Crystal & Theory & Remark & Result \\
\hline
lone Ru ad-atom directly on GaN(10-10), with no layer in between & transition-state theory on rev-vdW-DF2 with r2SCAN+rVV10's prefactor & the same calculation in r2SCAN+rVV10 missed its lab check on barriers & k_hop per path along the easiest direction (T = 25 °C) 3.9e+07 s⁻¹; k_hop per path along the easiest direction (T = 100 °C) 3.4e+08 s⁻¹; k_hop per path along the easiest direction (T = 250 °C) 3.9e+09 s⁻¹; k_hop per path along the easiest direction (T = 400 °C) 1.5e+10 s⁻¹ \\
a single Ru adatom on bare β-Si3N4(0001) & transition-state theory on r2SCAN+rVV10 & this method missed its lab check on barriers; a lower route may have been missed; assumes that the spin changes freely along the path; the surface is metastable, as it has a lower form & k_hop per path along the easiest direction (T = 25 °C) 1.2e-27 s⁻¹; k_hop per path along the easiest direction (T = 100 °C) 1e-19 s⁻¹; k_hop per path along the easiest direction (T = 250 °C) 1.2e-10 s⁻¹; k_hop per path along the easiest direction (T = 400 °C) 1.2e-05 s⁻¹ \\
single Ag atom adsorbed on W(110) & transition-state theory on RPBE with r2SCAN+rVV10's prefactor & the same calculation in r2SCAN+rVV10 missed its lab check on barriers & k_hop per path along the easiest direction (T = 25 °C) 1e+09 s⁻¹; k_hop per path along the easiest direction (T = 100 °C) 3.5e+09 s⁻¹; k_hop per path along the easiest direction (T = 250 °C) 1.4e+10 s⁻¹ \\
single Mo adatom on the Ru_0.75Al_0.25 top layer of Ru(0001) & transition-state theory on r2SCAN+rVV10 with PBEsol's prefactor & not checked against measurements; the program warned about an electronic state; the slab's magnetism may be an artefact; the added element's arrangement is assumed & k_hop per path along the easiest direction (T = 25 °C) 5.1e-12 s⁻¹; k_hop per path along the easiest direction (T = 100 °C) 3.2e-07 s⁻¹; k_hop per path along the easiest direction (T = 250 °C) 0.091 s⁻¹; k_hop per path along the easiest direction (T = 400 °C) 96 s⁻¹ \\
one copper adatom on a 1×1 commensurate palladium overlayer two atomic layers thick on Mo(110) & transition-state theory on PBEsol with r2SCAN+rVV10's prefactor & not checked against measurements; the adatom is partly embedded, or the surface buckles under it; probably depends on the cell's size; the added element's arrangement is assumed & k_hop per path along the easiest direction (T = 25 °C) 2700 s⁻¹; k_hop per path along the easiest direction (T = 100 °C) 180000 s⁻¹; k_hop per path along the easiest direction (T = 250 °C) 2.3e+07 s⁻¹; k_hop per path along the easiest direction (T = 400 °C) 3.3e+08 s⁻¹ \\
single Mo adatom on the Cu_0.75Ni_0.25 top layer of Cu(100) & transition-state theory on RPBE with r2SCAN+rVV10's prefactor & not checked against measurements; functionals disagree on its spin; the added element's arrangement is assumed & k_hop per path along the easiest direction (T = 25 °C) 0.23 s⁻¹; k_hop per path along the easiest direction (T = 100 °C) 100 s⁻¹; k_hop per path along the easiest direction (T = 250 °C) 100000 s⁻¹; k_hop per path along the easiest direction (T = 400 °C) 4.7e+06 s⁻¹ \\
Ag/θ-TaN(0001) (single adatom, clean Ta-terminated surface) & transition-state theory on RPBE with rev-vdW-DF2's prefactor & the same calculation in r2SCAN+rVV10 missed its lab check on barriers & k_hop per path along the easiest direction (T = 25 °C) 1.6e+10 s⁻¹; k_hop per path along the easiest direction (T = 100 °C) 4e+10 s⁻¹ \\
single Ru atom adsorbed on Mg(0001) & transition-state theory on RPBE with r2SCAN+rVV10's prefactor & the same calculation in r2SCAN+rVV10 missed its lab check on barriers; the adatom is metastable, as it's lower once it enters or rearranges the surface; functionals disagree on its spin; only a scale, as the barrier is under 3 kT & k_hop per path along the easiest direction (T = 250 °C) 1.3e+11 s⁻¹; k_hop per path along the easiest direction (T = 400 °C) 2.5e+11 s⁻¹ \\
Mo monomer on a monolayer of W strained pseudomorphically to Ta(110) & transition-state theory on r2SCAN+rVV10 & not checked against measurements; the added element's arrangement is assumed & k_hop per path along the easiest direction (T = 25 °C) 0.00031 s⁻¹; k_hop per path along the easiest direction (T = 100 °C) 0.53 s⁻¹; k_hop per path along the easiest direction (T = 250 °C) 2500 s⁻¹; k_hop per path along the easiest direction (T = 400 °C) 280000 s⁻¹ \\
lone Fe ad-atom directly on TiN(100), with no layer in between & transition-state theory on RPBE with r2SCAN+rVV10's prefactor & the same calculation in r2SCAN+rVV10 missed its lab check on barriers; the program warned about an electronic state & k_hop per path along the easiest direction (T = 25 °C) 280000 s⁻¹; k_hop per path along the easiest direction (T = 100 °C) 6.8e+06 s⁻¹; k_hop per path along the easiest direction (T = 250 °C) 2.6e+08 s⁻¹; k_hop per path along the easiest direction (T = 400 °C) 1.9e+09 s⁻¹ \\
isolated Ir atom on H–Si(111) with one H bonded to every outermost Si atom & transition-state theory on rev-vdW-DF2 & the same calculation in r2SCAN+rVV10 missed its lab check on barriers; the search for paths was incomplete; a saddle lies slightly off the traced path; it lies within the top layers, so is no ordinary adatom; the prefactor is assumed, and may be tenfold off & k_hop per path along the easiest direction (T = 25 °C) 7.8e-05 s⁻¹; k_hop per path along the easiest direction (T = 100 °C) 0.24 s⁻¹; k_hop per path along the easiest direction (T = 250 °C) 2500 s⁻¹; k_hop per path along the easiest direction (T = 400 °C) 460000 s⁻¹ \\
lone Ta ad-atom directly on AlN(10-10), with no layer in between & transition-state theory on HSE06//r2SCAN+rVV10 with r2SCAN+rVV10's prefactor & the same calculation in r2SCAN+rVV10 missed its lab check on barriers; assumes that the spin changes freely along the path & k_hop per path along the easiest direction (T = 25 °C) 10 s⁻¹; k_hop per path along the easiest direction (T = 100 °C) 2300 s⁻¹; k_hop per path along the easiest direction (T = 250 °C) 1.1e+06 s⁻¹; k_hop per path along the easiest direction (T = 400 °C) 3.4e+07 s⁻¹ \\
single Co atom adsorbed on Nb(110) & transition-state theory on RPBE with r2SCAN+rVV10's prefactor & the same calculation in r2SCAN+rVV10 missed its lab check on barriers; functionals disagree on its spin & k_hop per path along the easiest direction (T = 25 °C) 550000 s⁻¹; k_hop per path along the easiest direction (T = 100 °C) 1.1e+07 s⁻¹; k_hop per path along the easiest direction (T = 250 °C) 3.5e+08 s⁻¹; k_hop per path along the easiest direction (T = 400 °C) 2.3e+09 s⁻¹ \\
one carbon atom adsorbed on the bare (001) face of β-phase Mo2N & transition-state theory on RPBE with rev-vdW-DF2's prefactor & the same calculation in r2SCAN+rVV10 missed its lab check on barriers & k_hop per path along the easiest direction (T = 25 °C) 5.9e-29 s⁻¹; k_hop per path along the easiest direction (T = 100 °C) 1.1e-20 s⁻¹; k_hop per path along the easiest direction (T = 250 °C) 3.3e-11 s⁻¹; k_hop per path along the easiest direction (T = 400 °C) 5.7e-06 s⁻¹ \\
isolated Cu adatom on Ir(111) under 3% biaxial compressive strain & transition-state theory on RPBE with r2SCAN+rVV10's prefactor & not checked against measurements; only a scale, as the barrier is under 3 kT & k_hop per path along the easiest direction (T = 250 °C) 1.4e+11 s⁻¹; k_hop per path along the easiest direction (T = 400 °C) 2.6e+11 s⁻¹ \\
single Rh adatom on Rh(111) with a 3:1 Rh:Ta mixed surface layer & transition-state theory on PBEsol & not checked against measurements; the added element's arrangement is assumed & k_hop per path along the easiest direction (T = 25 °C) 470 s⁻¹; k_hop per path along the easiest direction (T = 100 °C) 42000 s⁻¹; k_hop per path along the easiest direction (T = 250 °C) 6.9e+06 s⁻¹; k_hop per path along the easiest direction (T = 400 °C) 1.2e+08 s⁻¹ \\
a single Mn adatom on graphene & transition-state theory on r2SCAN+rVV10 & this method missed its lab check on barriers; the prefactor is assumed, and may be tenfold off; only a scale, as the barrier is under 3 kT & k_hop per path along the easiest direction (T = 250 °C) 6.8e+11 s⁻¹; k_hop per path along the easiest direction (T = 400 °C) 1.6e+12 s⁻¹ \\
single Mo atom adsorbed on Pd(100) & transition-state theory on r2SCAN+rVV10 with PBEsol's prefactor & this method missed its lab check on barriers; the adatom is metastable, as it's lower once it enters or rearranges the surface; functionals disagree on its spin; the slab's magnetism may be an artefact & k_hop per path along the easiest direction (T = 25 °C) 5.1e-12 s⁻¹; k_hop per path along the easiest direction (T = 100 °C) 3.4e-07 s⁻¹; k_hop per path along the easiest direction (T = 250 °C) 0.11 s⁻¹; k_hop per path along the easiest direction (T = 400 °C) 120 s⁻¹ \\
isolated Cu adatom on H-terminated Ge(100)-(2×1) (one H per dimer atom) & transition-state theory on r2SCAN+rVV10 & this method missed its lab check on barriers; the adatom is metastable, as it's lower once it enters or rearranges the surface; the prefactor is assumed, and may be tenfold off & k_hop per path along the easiest direction (T = 25 °C) 9.5e+09 s⁻¹; k_hop per path along the easiest direction (T = 100 °C) 2.7e+10 s⁻¹ \\